With PBE+D3(BJ), we obtain for a 2D slab of monoclinic Hf₂S₃Se [Cm] (layer count 1) an electron affinity χ of 5.13 eV.

With DFT-PBEsol, we obtain for the (112̄0) surface plane of 2H-GaSb (t_film = 4.3 Å) an electron affinity χ of 3.86 eV. When GaSb (cubic, F-43m) is measured, the electron affinity is 4.06 eV (300 K).

Calculations on the (010) surface of Sr2Si [Pnma] (10.2 Å film) with RPBE yield an electron affinity χ of 1.00 eV.

Calculations on a 2D slab of rhombohedral GeBi₂Te₄ [R3̄m] (2 layers thick) with DFT-PBE yield an electron affinity χ of 4.21 eV.

With DFT-r2SCAN, we obtain for the (110) surface of zinc-blende SiGe [F-43m] (3.9 Å film, hydrogen-capped) an electron affinity χ of 2.73 eV.

With DFT-r2SCAN, we obtain for a 2D slab of monoclinic Sb₂S₃ [C2/m] (2 layers thick) an electron affinity χ of 4.76 eV.

With DFT-r2SCAN, we obtain for the (11-20) surface of delafossite LaCuO2 [R-3m] (7.6 Å film) an electron affinity χ of 1.35 eV.

With DFT-PBE, we obtain for a (110) thin film of VPtSi (vanadium platinum silicide) (about 8 Å thick, orientation given in the ordered crystal's axes, with lead in place of the outermost silicon) an electron affinity χ of 4.37 eV.